Relaxed structures from a DFT study of Te on P's site at the In core of the 30° Shockley partial in InP (F-43m)

They can include metastable forms and reference structures, such as a clean host or a free molecule. Learned potentials proposed many of the starting structures, and made any amorphous part.

The defect in the dipole's cell (In288P287Te, charge +3), relaxed in r2SCAN:
576
Lattice="22.3452 -20.4671 0.9988 21.172 20.4671 -0.9253 0 0 16.707" pbc="T T T"
P 13.006 9.776 -0.4
P 27.512 9.781 -0.251
In 15.434 10.614 -0.282
In 29.905 10.647 -0.341
P 15.463 13.186 -0.269
P 17.896 6.383 -0.225
P 25.141 6.373 -0.184
In 20.312 7.224 -0.185
In 27.537 7.233 -0.234
P 20.284 9.78 -0.21
In 22.697 10.626 -0.201
P 22.7 13.182 -0.171
In 17.892 14.027 -0.187
In 25.105 14.035 -0.202
P 22.808 2.965 -0.095
In 17.968 3.831 -0.148
In 25.204 3.822 -0.109
P 17.964 16.595 -0.103
P 25.13 16.589 -0.124
In 20.394 17.47 -0.076
In 15.861 0.44 0.04
In 22.94 0.413 0.039
P 13.523 -0.48 0.142
In 20.7 -2.984 0.176
In 13.549 -3.033 0.293
In 27.975 -3.002 0.266
P 30.499 -7.268 0.404
P 32.917 -3.825 0.404
In 11.176 -6.561 0.481
In 32.916 -6.417 0.499
P 11.226 -4.049 0.492
P 8.738 -7.282 0.617
In 6.348 -3.007 0.733
In 35.388 -3.245 0.779
P 6.393 -0.445 0.865
In 4.063 0.467 0.981
Te 35.541 -0.389 1.144
P 42.932 -0.434 1.074
In 40.55 0.456 1.134
P 4.409 3 1.237
In 6.864 3.826 1.302
P 6.92 6.382 1.421
In 35.917 3.897 1.504
P 35.975 6.439 1.547
P 9.975 -0.638 1.63
In 9.36 7.187 1.622
P 11.893 2.917 1.719
P 33.5 3.178 1.718
In 31.129 7.315 1.724
P 31.129 9.85 1.736
In 11.792 10.639 1.673
In 14.304 3.818 1.848
P 14.245 6.376 1.768
P 28.759 6.392 1.847
P 16.655 9.779 1.816
In 26.308 10.631 1.845
In 28.805 3.841 1.936
P 21.525 6.375 1.911
In 16.669 7.218 1.852
In 23.932 7.224 1.906
P 23.904 9.778 1.885
In 19.074 10.624 1.876
P 19.093 13.187 1.903
P 26.305 13.184 1.873
In 21.51 14.04 1.924
P 19.186 2.973 1.962
P 26.422 2.967 1.984
In 21.594 3.821 1.984
P 21.567 16.6 2.007
In 23.982 17.467 1.988
P 31.19 -0.481 2.053
P 24.162 -0.448 2.134
In 12.245 0.407 2.144
In 19.352 0.425 2.145
In 26.547 0.416 2.117
In 21.948 -16.611 2.234
P 16.952 -0.426 2.19
P 19.524 -17.464 2.275
P 22.006 -14.057 2.326
In 24.427 -13.212 2.337
In 21.992 -6.393 2.343
P 21.923 -3.84 2.27
In 17.104 -2.978 2.301
In 24.331 -2.999 2.285
In 17.209 -13.175 2.387
P 24.441 -10.654 2.372
P 17.201 -10.629 2.42
In 19.613 -9.786 2.372
In 26.862 -9.82 2.421
P 26.846 -7.259 2.394
P 19.581 -7.235 2.358
In 14.753 -6.395 2.445
P 29.22 -3.858 2.379
P 14.71 -3.842 2.408
In 31.631 -2.984 2.442
In 29.263 -6.421 2.476
In 9.962 -3.101 2.474
In 33.286 0.794 2.528
P 31.724 -10.702 2.569
In 12.373 -9.801 2.566
P 12.357 -7.258 2.607
P 34.16 -7.245 2.613
In 7.532 -6.434 2.714
In 36.602 -6.456 2.826
P 7.558 -3.885 2.771
In 7.824 0.426 2.798
P 36.659 -3.878 2.9
In 39.106 -3.02 2.985
P 2.971 -0.441 3.084
In 0.59 0.439 3.13
P 39.366 -0.46 3.207
P 8.136 2.924 3.375
In 37.064 0.502 3.492
P 37.107 3.043 3.576
In 10.594 3.715 3.747
P 10.584 6.299 3.732
In 34.778 7.292 3.653
P 32.344 6.552 3.815
In 13.001 7.195 3.839
P 13.007 9.771 3.778
In 29.919 10.671 3.837
In 32.36 4.042 3.856
In 27.548 7.245 3.937
P 27.524 9.796 3.925
In 15.434 10.607 3.899
P 15.466 13.175 3.919
P 15.528 2.968 3.974
P 30.042 2.967 4.001
In 17.953 3.814 4.033
P 17.889 6.371 3.953
P 25.152 6.379 3.993
In 20.305 7.22 3.991
P 20.286 9.779 3.966
In 22.699 10.632 3.974
P 22.714 13.192 4.003
In 17.889 14.028 3.994
In 25.124 14.052 3.974
P 22.817 2.969 4.081
In 25.212 3.825 4.065
P 17.945 16.593 4.077
P 25.189 16.613 4.051
In 20.374 17.455 4.104
P 27.708 -0.464 4.245
P 20.586 -0.438 4.223
In 15.664 0.424 4.24
In 22.975 0.419 4.219
In 30.075 0.389 4.2
P 23.133 -17.474 4.318
In 25.559 -16.613 4.33
In 18.353 -16.584 4.383
P 25.629 -14.057 4.429
In 20.814 -13.191 4.422
P 23.204 -7.243 4.44
In 18.38 -6.387 4.449
P 25.555 -3.854 4.392
P 18.319 -3.837 4.383
In 20.719 -2.988 4.355
In 27.965 -3.01 4.44
P 13.224 -0.435 4.369
P 18.398 -14.036 4.464
In 28.056 -13.217 4.501
P 28.088 -10.654 4.52
P 20.815 -10.638 4.459
In 16.006 -9.783 4.52
In 23.231 -9.798 4.457
P 15.977 -7.238 4.516
In 25.62 -6.411 4.471
In 13.477 -2.983 4.474
P 13.606 -10.642 4.615
In 30.516 -9.817 4.636
P 30.527 -7.237 4.577
P 32.978 -3.746 4.566
In 11.112 -6.349 4.668
In 32.944 -6.347 4.67
P 11.058 -3.762 4.685
P 8.732 -7.249 4.795
In 6.435 -3 4.901
In 35.44 -3.002 4.986
P 6.732 -0.441 4.99
In 4.29 0.427 5.125
P 42.905 -0.452 5.266
In 40.541 0.435 5.333
In 33.573 0.689 5.289
P 4.445 2.98 5.402
P 35.807 -0.479 5.465
In 6.887 3.812 5.459
P 6.933 6.374 5.584
In 35.958 3.96 5.692
P 35.985 6.488 5.737
In 9.365 7.193 5.789
In 11.793 10.651 5.843
P 11.843 2.883 5.926
P 33.574 3.153 5.909
P 14.232 6.352 5.949
In 31.126 7.327 5.92
P 31.128 9.859 5.92
In 14.274 3.787 6.036
P 28.759 6.395 6.021
In 16.658 7.205 6.029
P 16.652 9.768 5.995
In 26.306 10.626 6.019
P 19.191 2.973 6.134
In 28.809 3.841 6.062
P 21.526 6.375 6.084
In 23.933 7.224 6.076
P 23.902 9.777 6.059
In 19.072 10.62 6.051
P 19.096 13.183 6.078
P 26.298 13.177 6.054
In 21.513 14.039 6.097
In 23.986 17.476 6.147
P 26.425 2.97 6.161
In 21.597 3.822 6.156
P 21.572 16.599 6.176
P 16.971 -0.436 6.287
P 24.16 -0.445 6.335
P 31.46 -0.388 6.275
In 19.363 0.425 6.281
In 26.542 0.421 6.326
In 21.943 -16.606 6.413
P 19.527 -17.476 6.451
P 22.007 -14.052 6.503
In 24.424 -13.197 6.515
P 24.447 -10.641 6.547
P 19.584 -7.227 6.543
In 21.995 -6.39 6.526
P 14.71 -3.851 6.533
P 21.927 -3.836 6.458
P 29.253 -3.828 6.546
In 17.102 -2.985 6.458
In 24.335 -2.996 6.467
In 17.224 -13.159 6.568
P 17.209 -10.615 6.607
In 19.62 -9.778 6.554
In 26.87 -9.804 6.6
P 26.863 -7.241 6.569
In 14.759 -6.402 6.602
In 29.284 -6.397 6.645
In 31.664 -2.933 6.592
In 12.106 0.4 6.564
P 31.727 -10.696 6.741
In 12.374 -9.807 6.694
P 12.36 -7.265 6.694
P 34.161 -7.232 6.781
In 7.526 -6.448 6.905
In 9.927 -3.099 6.913
In 36.598 -6.435 6.996
P 7.528 -3.904 6.993
P 36.664 -3.865 7.071
In 39.107 -3.01 7.176
P 3.003 -0.429 7.181
In 7.683 0.445 7.222
In 0.614 0.439 7.265
P 39.356 -0.454 7.417
In 37.007 0.474 7.508
P 8.092 2.963 7.575
P 9.933 -0.628 7.738
P 37.131 3.018 7.733
In 34.766 7.33 7.83
In 10.563 3.737 7.942
P 10.576 6.316 7.909
P 13.007 9.779 7.949
In 32.345 3.97 7.975
P 32.359 6.498 7.985
In 12.998 7.202 8.013
In 29.904 10.652 8.022
P 15.556 2.972 8.146
P 17.896 6.382 8.128
In 27.538 7.234 8.109
P 20.286 9.78 8.142
P 27.511 9.783 8.102
In 15.435 10.614 8.073
In 22.697 10.626 8.15
P 15.469 13.184 8.087
P 30.012 3.009 8.174
In 17.967 3.831 8.204
In 25.204 3.826 8.236
P 25.141 6.377 8.17
In 20.311 7.224 8.165
P 22.701 13.182 8.181
In 17.895 14.031 8.168
In 25.107 14.035 8.15
P 25.131 16.589 8.228
In 30.173 0.467 8.31
P 22.809 2.967 8.259
P 17.967 16.596 8.253
In 20.398 17.465 8.28
P 20.54 -0.43 8.407
P 27.809 -0.443 8.406
In 15.86 0.44 8.392
In 22.94 0.417 8.403
P 23.143 -17.474 8.487
In 25.571 -16.614 8.49
In 20.702 -2.981 8.532
P 13.523 -0.48 8.494
In 18.369 -16.594 8.559
P 25.634 -14.058 8.595
P 18.406 -14.044 8.64
In 20.819 -13.191 8.601
P 20.824 -10.637 8.636
In 23.239 -9.793 8.636
P 23.218 -7.237 8.616
In 18.367 -6.379 8.628
In 25.635 -6.399 8.645
P 18.297 -3.826 8.563
P 25.58 -3.839 8.567
In 13.549 -3.033 8.646
In 27.994 -2.998 8.607
In 28.064 -13.228 8.668
P 28.09 -10.661 8.694
In 15.992 -9.772 8.698
P 15.957 -7.223 8.698
P 32.966 -3.765 8.732
P 13.576 -10.596 8.796
In 30.516 -9.821 8.81
P 30.524 -7.241 8.752
In 11.175 -6.56 8.834
In 32.941 -6.363 8.843
P 11.226 -4.048 8.845
P 8.737 -7.279 8.976
In 6.348 -3.006 9.086
In 35.416 -3.03 9.143
P 6.397 -0.445 9.219
In 4.069 0.469 9.335
P 42.956 -0.441 9.441
P 35.704 -0.458 9.514
In 40.573 0.433 9.501
P 4.411 3.002 9.59
In 6.866 3.828 9.655
In 35.994 3.953 9.827
P 6.923 6.385 9.774
In 33.548 0.688 9.95
P 35.981 6.479 9.895
P 9.976 -0.638 9.982
In 9.361 7.191 9.973
In 11.795 10.644 10.02
P 11.893 2.917 10.072
P 33.576 3.165 10.069
P 14.245 6.375 10.119
In 31.137 7.303 10.083
P 31.131 9.84 10.096
In 14.303 3.818 10.201
In 28.786 3.86 10.248
P 28.757 6.406 10.199
In 16.67 7.215 10.205
P 16.658 9.775 10.168
P 23.902 9.781 10.238
In 19.076 10.622 10.229
In 26.306 10.633 10.196
P 26.304 13.185 10.226
P 19.182 2.974 10.314
P 26.416 2.97 10.333
In 21.589 3.824 10.333
P 21.522 6.377 10.263
In 23.927 7.228 10.255
P 19.097 13.183 10.255
In 21.513 14.036 10.278
In 23.986 17.465 10.342
P 21.572 16.595 10.362
P 16.947 -0.426 10.543
P 24.187 -0.441 10.489
P 31.394 -0.434 10.47
In 12.245 0.407 10.497
In 19.344 0.427 10.497
In 26.577 0.421 10.471
P 19.542 -17.477 10.631
In 21.958 -16.609 10.589
P 21.932 -3.834 10.624
In 24.341 -2.993 10.637
P 22.012 -14.054 10.68
In 17.224 -13.163 10.736
In 24.432 -13.206 10.69
P 24.449 -10.647 10.725
In 19.62 -9.779 10.724
P 19.587 -7.228 10.711
P 26.862 -7.244 10.746
In 21.998 -6.388 10.696
P 29.25 -3.833 10.728
In 17.102 -2.977 10.655
P 17.208 -10.62 10.773
In 26.87 -9.808 10.773
In 14.752 -6.394 10.799
In 29.283 -6.406 10.822
P 14.709 -3.842 10.761
In 9.962 -3.101 10.828
In 31.675 -2.998 10.778
P 31.726 -10.697 10.92
In 12.371 -9.797 10.918
P 12.355 -7.255 10.961
P 34.162 -7.238 10.957
In 7.531 -6.43 11.069
P 7.558 -3.882 11.126
In 36.597 -6.432 11.162
P 36.657 -3.854 11.235
In 7.826 0.427 11.152
In 39.105 -3.014 11.337
P 2.985 -0.443 11.441
In 0.608 0.439 11.488
P 39.307 -0.448 11.556
In 36.957 0.491 11.59
P 8.137 2.925 11.728
P 37.116 3.025 11.901
In 34.777 7.294 12.004
In 10.595 3.715 12.1
P 10.585 6.299 12.083
P 13.006 9.771 12.127
In 32.319 3.958 12.173
P 32.362 6.481 12.157
In 13.001 7.194 12.19
In 15.434 10.605 12.245
In 29.918 10.673 12.189
P 15.527 2.968 12.327
P 17.888 6.371 12.308
P 25.144 6.384 12.343
In 20.304 7.22 12.346
In 27.538 7.253 12.286
P 20.286 9.778 12.321
P 27.521 9.801 12.277
In 22.699 10.631 12.329
P 15.467 13.174 12.25
In 17.89 14.025 12.342
In 25.125 14.051 12.329
P 22.809 2.97 12.43
P 29.989 3.006 12.351
In 17.952 3.814 12.387
In 25.199 3.833 12.409
P 22.715 13.191 12.36
P 17.95 16.591 12.423
P 25.191 16.612 12.406
In 30.136 0.473 12.529
In 20.38 17.454 12.455
P 27.784 -0.453 12.584
P 20.581 -0.438 12.57
In 15.66 0.424 12.594
In 22.968 0.421 12.559
P 23.139 -17.473 12.674
In 18.366 -16.593 12.726
In 25.564 -16.611 12.685
P 18.318 -3.837 12.736
P 25.571 -3.844 12.744
In 20.719 -2.989 12.706
P 13.222 -0.435 12.723
P 25.63 -14.056 12.783
P 18.398 -14.042 12.815
In 20.815 -13.191 12.773
P 20.817 -10.637 12.811
In 23.234 -9.795 12.809
P 23.211 -7.238 12.792
In 18.379 -6.388 12.802
In 25.628 -6.404 12.822
In 13.475 -2.983 12.828
In 27.985 -3.007 12.79
In 28.057 -13.218 12.854
P 28.087 -10.655 12.873
In 16.004 -9.785 12.872
P 15.975 -7.24 12.869
P 30.522 -7.242 12.931
P 32.97 -3.778 12.923
P 13.599 -10.642 12.969
In 30.514 -9.822 12.988
In 32.944 -6.38 13.024
In 11.112 -6.349 13.023
P 11.057 -3.762 13.039
P 8.731 -7.248 13.149
In 6.435 -2.998 13.256
In 35.418 -3.029 13.313
P 6.737 -0.44 13.346
In 4.295 0.426 13.482
P 42.896 -0.452 13.608
P 35.681 -0.44 13.64
In 40.532 0.439 13.65
P 4.447 2.979 13.758
In 6.888 3.809 13.813
P 6.932 6.371 13.937
In 35.98 3.965 14.007
P 35.976 6.487 14.086
In 9.364 7.187 14.142
In 11.793 10.635 14.197
In 33.54 0.69 14.256
P 11.843 2.883 14.28
P 33.565 3.17 14.261
P 14.231 6.353 14.302
In 31.131 7.307 14.252
P 16.65 9.77 14.346
P 31.129 9.842 14.262
In 14.275 3.788 14.391
In 28.767 3.866 14.435
P 21.525 6.375 14.439
P 28.75 6.41 14.37
In 16.657 7.206 14.383
In 23.93 7.224 14.433
P 23.901 9.777 14.415
In 19.071 10.619 14.405
In 26.304 10.626 14.375
P 19.094 13.183 14.43
P 26.298 13.177 14.409
P 19.19 2.973 14.488
P 26.4 2.968 14.504
In 21.596 3.821 14.511
In 21.512 14.039 14.451
P 21.572 16.6 14.53
In 23.987 17.476 14.501
P 16.969 -0.437 14.64
P 31.374 -0.448 14.648
In 19.361 0.424 14.632
In 26.532 0.419 14.643
P 24.152 -0.449 14.666
P 19.526 -17.477 14.804
In 21.945 -16.606 14.766
P 21.926 -3.838 14.809
In 17.101 -2.986 14.811
In 24.334 -2.999 14.817
P 22.004 -14.053 14.857
In 17.222 -13.161 14.915
In 24.422 -13.2 14.868
P 24.443 -10.644 14.901
In 19.617 -9.781 14.905
P 19.582 -7.23 14.895
P 26.854 -7.248 14.923
In 21.994 -6.392 14.877
P 14.709 -3.854 14.887
P 29.237 -3.841 14.91
In 12.106 0.4 14.918
P 17.204 -10.618 14.958
In 26.865 -9.811 14.953
P 12.359 -7.269 15.048
In 14.758 -6.404 14.956
In 29.275 -6.414 15.001
In 31.659 -3.013 14.96
P 31.725 -10.703 15.094
In 12.373 -9.811 15.052
P 34.158 -7.25 15.139
In 36.6 -6.462 15.328
In 7.525 -6.446 15.259
P 7.528 -3.903 15.347
In 9.927 -3.099 15.268
P 36.665 -3.882 15.387
In 39.109 -3.031 15.52
P 2.996 -0.428 15.532
In 0.605 0.438 15.612
In 7.684 0.444 15.578
In 37.061 0.548 15.608
P 39.348 -0.466 15.734
P 8.092 2.962 15.93
P 9.934 -0.629 16.094
P 37.113 3.044 16.075
In 34.762 7.312 16.198
In 10.563 3.735 16.297
P 10.575 6.314 16.264
P 32.347 6.5 16.327
In 32.302 3.974 16.366
In 12.997 7.199 16.369
P 15.557 2.972 16.5
P 29.974 3.008 16.516
P 27.734 -0.455 16.734
In 30.081 0.471 16.677
P 23.138 -17.476 16.841
In 25.567 -16.618 16.844
P 20.539 -0.433 16.755
In 18.363 -16.581 16.904
P 25.628 -14.063 16.948
P 18.295 -3.83 16.915
P 25.565 -3.849 16.92
P 18.399 -14.037 16.993
In 20.815 -13.191 16.954
In 28.059 -13.238 17.021
P 28.08 -10.673 17.048
P 20.818 -10.639 16.989
In 23.234 -9.798 16.99
P 23.21 -7.243 16.969
In 18.364 -6.383 16.981
In 25.625 -6.407 17.001
In 15.988 -9.778 17.053
P 15.955 -7.228 17.051
P 13.575 -10.611 17.151
In 30.505 -9.844 17.165
